Simulation summary

Compound & System & Theory & Minimum adsorbate–surface N–Mo distance [angstrom] & Internal N-H bond length of the adsorbate [angstrom] & Internal N-N bond length of the adsorbate [angstrom] \\
\hline
O-precovered Mo(110) (6.2 O per nm²) with adsorbed N2H4 & lateral cell area: 1.12 nm² & rev-vdW-DF2 & 2.31 & 1.03 & 1.47 \\